First-principles data

According to DFT (r2SCAN), Ca2Nb3O8 (C2/m, #12) has a theoretical density of 4.67 g/cm^3, an E_hull (compound itself excluded from the hull) of 103 meV/atom and a cohesive energy (E_coh) of 6.53 eV atom⁻¹.
According to DFT (r2SCAN), MgP2 (P41212) has a theoretical density of 2.07 g/cm^3, an E_hull (compound itself excluded from the hull) of 60 meV/atom and a cohesive energy (E_coh) of 3.31 eV atom⁻¹.
According to DFT (r2SCAN), ZnTiNb2O8 (P2, #3) has a theoretical density of 5.35 g/cm^3, an E_hull (compound itself excluded from the hull) of 23 meV/atom and a cohesive energy (E_coh) of 6.25 eV atom⁻¹.
At the r²SCAN+rVV10 level, CsK4CuAs2 (P63/mmc) shows a theoretical density of 3.08 g/cm^3, an E_hull (compound itself excluded from the hull) of 5 meV/atom and a cohesive energy (E_coh) of 2.30 eV atom⁻¹.
At the DFT (r2SCAN) level, Ga7SbSi8O28 (P1, #1) shows a theoretical density of 4.30 g/cm^3, an E_hull (compound itself excluded from the hull) of 59 meV/atom and a cohesive energy (E_coh) of 5.66 eV atom⁻¹.
According to DFT (r2SCAN), tetragonal NaTaO3 (P4/mbm, #127) has a theoretical density of 7.05 g/cm^3, an E_hull (compound itself excluded from the hull) of 9 meV/atom and a cohesive energy (E_coh) of 6.38 eV atom⁻¹. Experimentally, NaTaO3 (Pnma) has a density of 7.127 g/cm³ (single crystal).
At the DFT (r2SCAN) level, Ba3CeCr2O9 (P-3m1, #164) shows a theoretical density of 6.54 g/cm^3, an E_hull (compound itself excluded from the hull) of 75 meV/atom and a cohesive energy (E_coh) of 5.71 eV atom⁻¹.
According to DFT (r2SCAN), Cu2In2Te3S (C2, #5) has a theoretical density of 5.76 g/cm^3, an E_hull (compound itself excluded from the hull) of 21 meV/atom and a cohesive energy (E_coh) of 3.21 eV atom⁻¹.
According to DFT (r2SCAN), TmOs2Si2 (I4/mmm, #139) has a theoretical density of 12.28 g/cm^3, an E_hull (compound itself excluded from the hull) of -104 meV/atom and a DOS at EF of 0.53 per eV per atom.
According to DFT (r2SCAN), Mg3Rh2Cd3 (R3m, #160) has a theoretical density of 7.39 g/cm^3, an E_hull (compound itself excluded from the hull) of 65 meV/atom, a cohesive energy (E_coh) of 2.66 eV atom⁻¹ and a DOS at EF of 0.44 per eV per atom.
At the DFT (r2SCAN) level, GdNi2Zn3 (P6/mmm, #191) shows a theoretical density of 8.57 g/cm^3, an E_hull (compound itself excluded from the hull) of -16 meV/atom, a cohesive energy (E_coh) of 3.34 eV atom⁻¹ and a DOS at EF of 0.61 per eV per atom.
At the DFT (r2SCAN) level, Zn3Al2Te6 (C2, #5) shows a theoretical density of 5.09 g/cm^3, an E_hull (compound itself excluded from the hull) of 11 meV/atom and a cohesive energy (E_coh) of 2.86 eV atom⁻¹.
At the DFT (r2SCAN) level, Mo16Ni31Sb (Fmm2, #42) shows a theoretical density of 9.83 g/cm^3, an E_hull (compound itself excluded from the hull) of 43 meV/atom, a cohesive energy (E_coh) of 4.95 eV atom⁻¹ and a DOS at EF of 0.70 per eV per atom.
At the r²SCAN+rVV10 level, YAg3Te3 (R-3, #148) shows a theoretical density of 6.94 g/cm^3, an E_hull (compound itself excluded from the hull) of 12 meV/atom and a cohesive energy (E_coh) of 3.68 eV atom⁻¹.
At the r²SCAN+rVV10 level, Zn4TeSe3 (R3m, #160) shows a theoretical density of 5.45 g/cm^3, an E_hull (compound itself excluded from the hull) of 23 meV/atom and a cohesive energy (E_coh) of 2.88 eV atom⁻¹.
At the hybrid DFT (HSE06) level, Ba24MnVW6O48 (Fm-3m, #225) (without spin polarization) shows a theoretical density of 6.43 g/cm^3.